Computed values

* Sc-Ni-Al compound Sc3Ni3Al in Cmcm: r2SCAN meta-GGA real part of the dielectric constant at a wavelength of 633 nm -1.4, imaginary permittivity ε″ at 633 nm 17
* Zr3Rh2IrGa3 in P-62m: r2SCAN meta-GGA resistivity–mean free path product along the worst axis 25.6 ×10⁻¹⁶ Ω m²
* La12Ir6In in Im-3: r2SCAN meta-GGA 5d-projected local density of states at the Fermi level per eV per lanthanum atom 0.67, 4f-projected local density of states at the Fermi level per eV per lanthanum atom 0.080, 5d-projected local density of states at the Fermi level per eV per iridium atom 0.32, 5s-projected local density of states at the Fermi level per eV per indium atom 0.004, 5p-projected local density of states at the Fermi level per eV per indium atom 1.60
* ScHfAl2 in Cmmm: r2SCAN meta-GGA interband ε_2 at 3 eV 13, interband ε_2 at 5 eV 9.2